C diffusion along the Σ7 (21-30)[0001] symmetric tilt grain boundary in hcp Ru by DFT (r2SCAN) (remark: this method missed its lab check) → substitutional C energy relative to the most stable C site there 0.77 eV, E(C_i) − E(most stable C state there) 0.00 eV
C diffusion along the Mo Σ13(431)[1̄11] symmetric tilt GB (bcc) by DFT-PBEsol (remark: the same calculation in r2SCAN missed its lab check) → substitutional C energy relative to the most stable C site there 1.36 eV, E(C_i) − E(most stable C state there) 0.00 eV